Simulation summary

| formula | symmetry | case | theory | remark | result |
|---|---|---|---|---|---|
| the reaction CHC(CF3)O* → CC(CF3)O* + H* on Ir(100) | - | - | harmonic transition-state theory on rev-vdW-DF2 | this method missed its lab check on barriers | log10 of the forward rate constant in s⁻¹ at 200 °C 4.6; log10 of the forward rate constant in s⁻¹ at 300 °C 6.1; log10 of the forward rate constant in s⁻¹ at 400 °C 7.2; log10 of the site-normalized backward rate constant in s⁻¹ at unit coverages, 300 °C 6.6 |
| bare α-quartz SiO2(0001), closed by siloxane bridges | - | band of the antisymmetric deformation of CH3 bonded to Si (6 modes per cell) at the reacting site after the step SiMe3(NMe2) → SiMe3* + NMe2*, 1.4 nm² cell | r²SCAN+rVV10 | not checked against measurements; the product may have lower forms | IIR per cell (E ⊥ surface) 7.9 km/mol |
| single H atom on a pristine freestanding 1H-WS₂ monolayer | - | - | RPBE-D3(0) on r²SCAN+rVV10 geometries | r2SCAN+rVV10 missed the one such barrier measured; bonds of the sheet break open; partly strain, at r2SCAN+rVV10's lattice constant | saddle-point energy for passage through the sheet relative to the isolated atom 0.47 eV; ETS for penetration relative to ½ H₂ 2.75 eV |
| Ag | Fm-3m | Cu solute atom at an Ag lattice site, coherent TB on (111),, referenced to the corresponding site in the bulk crystal | PBEsol on rescaled r²SCAN geometries (VASP) | not checked against measurements | site energy ΔE in a hexagonal (ABA) stacking environment, 0.0 Å from the central plane of the planar defect 0.004 eV; site energy at 2.4 Å from the fault center (cubic stacking) 0.004 eV |
| Co | P6₃/mmc | (01-12) cleavage, bulk interplanar distance at the cut d = 0.97 Å | RPBE on rescaled PBEsol geometries | not checked against measurements | relaxed work of separation W_sep in the 1×1 surface cell (both surfaces combined) 4.53 J m⁻²; sum of the unrelaxed surface energies of the two cleavage faces (γ1 + γ2) 4.65 J m⁻²; ideal cleavage strength (rigid separation, estimated at the opening where the PBEsol stress peaks) 29.3 GPa |
| dangling bond on an In atom bonded to two P and one O, close to the interface of In-terminated InP(001) with Al₂O₃ | - | 0.4 Å into the InP from interface 2, the lower cation-terminated (001) face of InP against Al2O3, total charge +1, reaction: In-H → bare In + H in a nearby bond | HSE06 hybrid DFT | one path at one site in one model; the atom ends bonded to another, not bare; the bonds that change differ from those named; the products have a lower arrangement; not checked against measurements | activation energy of the reverse reaction 0.60 eV |
| Ta₂AlC | P6₃/mmc | Moᵢ | optB86b-vdW on r²SCAN geometries | not checked against measurements | dissolution energy of Mo, referenced to bulk Mo 2.69 eV |
| niobium (110) surface, bare before adsorption, with 1.1 × 10¹⁴ N atoms/cm² adsorbed | - | reaction 1/2 N2(g) → N(surface), in-plane supercell area: 0.92 nm2 | RPBE//r²SCAN+rVV10 | r2SCAN+rVV10 missed its lab check | mean energy of reaction for building up this coverage from zero -2.33 eV |